First-principles data

CsRbMgSe2 [I-4m2] | LDA | lowest zone-centre optic mode frequency (negative when imaginary) -56.63 cm-1
SrPbTi2SnO8 [Cm] | HSE06 | lowest zone-centre optic mode frequency (negative when imaginary) 68.27 cm-1
MgTiAuPd [F-43m, no. 216] | PBEsol | lowest zone-centre optic mode frequency (negative when imaginary) 71.76 cm-1
Nb3Co2In3 [P-62m, no. 189] | HSE06 | lowest zone-centre optic mode frequency (negative when imaginary) -514.9 cm-1
BaLa2SnO6 [R3, no. 146], ε_[0001] = +3%, uniaxial | r2SCAN | lowest zone-centre optic mode frequency (negative when imaginary) 72.89 cm-1 | ⟨ε∞⟩ 3.983 | directionally averaged long-wavelength refractive index 1.996 | Δn (ne − no) -0.059
TaMoIr2 [I-4m2, no. 119] | HSE12s | lowest zone-centre optic mode frequency (negative when imaginary) 107.6 cm-1
L12 NbRh3, ε_biax = -3% in the (110) plane | HSE12 | lowest zone-centre optic mode frequency (negative when imaginary) 140.7 cm-1
SrMgZnGa2 [I-4m2, no. 119], ε_biax = +0.75% in the (110) plane | r2SCAN | lowest zone-centre optic mode frequency (negative when imaginary) 94.20 cm-1
AgTlSe2 [R-3m, no. 166], ε_biax = -1.2% in the (11-20) plane | r2SCAN | lowest zone-centre optic mode frequency (negative when imaginary) 42.19 cm-1
KNaS [P4/nmm, no. 129] | r2SCAN | lowest zone-centre optic mode frequency (negative when imaginary) 90.56 cm-1
rhombohedral cadmium metastannate | PBEsol | lowest zone-centre optic mode frequency (negative when imaginary) 102.7 cm-1 | lattice thermal conductivity at 300 K, averaged over x, y and z 7.390 W/(m K) | phonon thermal conductivity κph in the plane normal to c at 300 K 8.240 W/(m K) | lattice thermal conductivity κL along c at 300 K 5.689 W/(m K) | isotopically pure lattice thermal conductivity κ_pure at 300 K, averaged over x, y and z 7.486 W/(m K)
Y2PtGe [Amm2] | PET-OMat-S (machine-learned potential) | lowest zone-centre optic mode frequency (negative when imaginary) 84.64 cm-1
MgHg2Zn5Se8 [P3m1] | PBEsol | lowest zone-centre optic mode frequency (negative when imaginary) 17.14 cm-1 | lattice thermal conductivity at 300 K, averaged over x, y and z 2.107 W/(m K) | phonon thermal conductivity κph in the plane normal to c at 300 K 2.671 W/(m K) | lattice thermal conductivity κL along c at 300 K 0.981 W/(m K) | isotopically pure lattice thermal conductivity κ_pure at 300 K, averaged over x, y and z 2.170 W/(m K)
Li2CdI4 [C2/m] | LC-ωPBE | lowest zone-centre optic mode frequency (negative when imaginary) 34.06 cm-1
Sc4BiSb3Se4 [I4mm, no. 107] | PET-OMat-S (machine-learned potential) | lowest zone-centre optic mode frequency (negative when imaginary) 38.66 cm-1
MgYCu3Ag [R3m] | PET-OMAD-S (machine-learned potential) | lowest zone-centre optic mode frequency (negative when imaginary) 93.14 cm-1
CuTaO3 [C2/m, no. 12] | r2SCAN | lowest zone-centre optic mode frequency (negative when imaginary) 44.10 cm-1 | ⟨ε∞⟩ 4.903 | directionally averaged long-wavelength refractive index 2.214
NiAl7 [Fm-3m, no. 225] | PBEsol | lowest zone-centre optic mode frequency (negative when imaginary) 86.51 cm-1 | λe-ph 0.504 | mean free path of electrons at 300 K 8.244 nm
Sr2CaMoO6 [C2/m, no. 12] | PBEsol | lowest zone-centre optic mode frequency (negative when imaginary) 62.64 cm-1 | ⟨ε∞⟩ 4.750 | directionally averaged long-wavelength refractive index 2.179
cubic barium disilicide, ε_[001] = +0.5%, uniaxial | SevenNet-l3i5 (machine-learned potential) | lowest zone-centre optic mode frequency (negative when imaginary) 51.51 cm-1
2H-WTe2 [P63/mmc] | r²SCAN+rVV10 | lowest zone-centre optic mode frequency (negative when imaginary) 21.37 cm-1 | lattice thermal conductivity at 300 K, averaged over x, y and z 17.58 W/(m K) | phonon thermal conductivity κph in the plane normal to c at 300 K 25.21 W/(m K) | lattice thermal conductivity κL along c at 300 K 2.310 W/(m K) | isotopically pure lattice thermal conductivity κ_pure at 300 K, averaged over x, y and z 18.12 W/(m K)
YAgSSe [Cmm2, no. 35], ε_[010] = +2.25%, uniaxial | PBEsol | lowest zone-centre optic mode frequency (negative when imaginary) 38.95 cm-1
CsKAg2Te2 [P-3m1, no. 164], at the lattice parameters of CsKNa2Te2 | PBEsol | lowest zone-centre optic mode frequency (negative when imaginary) 23.15 cm-1
AgAl4 [R-3m, no. 166], ε_[11-20] = +1%, uniaxial | EAM (force field) | lowest zone-centre optic mode frequency (negative when imaginary) 54.90 cm-1